Calculated properties

r²SCAN+rVV10 gives the reaction AlMe2* → AlMe* + Me* (further dissociation; following AlMe3 → AlMe2* + Me*; the grafted Al is bonded to two Al of the surface) on pristine Al(111) surface (lateral cell area of 1.10 nm²) a transition-state interatomic distance of the Al–C bond broken in the reaction of 2.60 angstrom and a lower bound on the TS imaginary frequency of 141 cm⁻¹.